Computed values

the reaction Al(N(CH3)2)2* → Al(N(CH3)2)* + N(CH3)2* on Al-terminated D023-ZrAl3(110)
functional: r2SCAN+rVV10//rev-vdW-DF2
remark: the same calculation in rev-vdW-DF2 missed its lab check
reaction barrier measured from the adsorbed reactant: 0.99 eV

N2O(ads) → NO(ads) + N(ads) on Ru(0001) with 1.3 nm⁻² of preadsorbed 2,3-dimethylbutadiene, 1.59 nm² cell, dmbd: 2,3-dimethylbutadiene
functional: RPBE//rev-vdW-DF2
reaction barrier measured from the adsorbed reactant: 0.02 eV
reverse E_a relative to isolated adsorbed products: 2.26 eV
E_a,app (from the gas-phase reactant): -0.21 eV

reaction SiH2I2* → SiHI2* + H* on Ni/Si-terminated NiSi(111) with 1.9 dmap (1-dimethylamino-2-propoxide) per nm² preadsorbed, 1.54 nm² cell, dmap: 1-dimethylamino-2-propoxide
functional: RPBE//rev-vdW-DF2
remark: the layer has a lower arrangement that the search missed; the reactant is unbound in this method, so this means little
reaction barrier measured from the adsorbed reactant: 0.15 eV

CH3F* → CH3* + F* on Pt(111)
functional: rev-vdW-DF2
remark: this method missed its lab check
reaction barrier measured from the adsorbed reactant: 1.75 eV
E_a,app (from the gas-phase reactant): 1.53 eV